DFT results

- CuSc₄C₂Sb [#187], neutral point defect V_{C}, 32-atom cell: HSE06 hybrid DFT N(E) within ~0.4 eV of EF 0.477 states/eV per atom
- YIn3N4 [Pm-3m], neutral In-on-Y antisite, 32-atom cell: DFT-LDA N(E) within ~0.4 eV of EF 0.252 states/eV per atom
- Ni₂LaMgSi₂ [#164], neutral point defect V_{Si}, 24-atom cell: DFT (PBEsol) N(E) within ~0.4 eV of EF 0.590 states/eV per atom
- Al₉Ni₂ [#14], neutral point defect V_{Ni}, 44-atom cell: DFT-LDA N(E) within ~0.4 eV of EF 0.335 states/eV per atom
- Zn₂Ag₁₀AsP [#139]: HSE12s N(E) within ~0.4 eV of EF 0.234 states/eV per atom, mixing energy relative to Ag₅ZnP and Ag₅ZnAs in the P4/mmm structure 0.067 meV/atom
- HfY₂P₃ [#139], neutral point defect V_{Hf}, 30-atom cell: HSE12s N(E) within ~0.4 eV of EF 0.122 states/eV per atom
- CdSnSeTe [R3m]: r²SCAN+D3(BJ) N(E) within ~0.4 eV of EF 0.137 states/eV per atom
- Ga₄Pd₃Y [#123], point defect Zn_{Ga}, 1 in 16: HSE06 hybrid DFT N(E) within ~0.4 eV of EF 0.399 states/eV per atom
- Ru7Rh [P-6m2], Mn substituting for Ru (site 4 of 4), 14.3% Mn: r2SCAN meta-GGA N(E) within ~0.4 eV of EF 0.927 states/eV per atom
- Mg3Y4Ru2 [P2/m]: DFT (PBEsol) N(E) within ~0.4 eV of EF 0.827 states/eV per atom
- AlMoSr₄O₈ [#65], neutral point defect V_{Sr} (site 1 of 2), 28-atom cell: BEEF-vdW N(E) within ~0.4 eV of EF 0.001 states/eV per atom, total magnetic moment per cell 0.000 μB
- Zn₂AgSc₄Mg [#166], point defect Hg_{Ag}, 14.3% Hg: DFT (PBEsol) N(E) within ~0.4 eV of EF 0.921 states/eV per atom
- BaPd6Ge4 [P-6m2], In substituting for Ge (9-fold site), 1 in 12: DFT-LDA N(E) within ~0.4 eV of EF 0.420 states/eV per atom
- PtSi₂ [#58]: DFT-LDA N(E) within ~0.4 eV of EF 0.331 states/eV per atom
- GaZnCoRh [#216]: r2SCAN meta-GGA N(E) within ~0.4 eV of EF 0.478 states/eV per atom
- L21 AlCu₂Ti, point defect Ni_{Al}, 1 in 8: DFT-LDA N(E) within ~0.4 eV of EF 0.435 states/eV per atom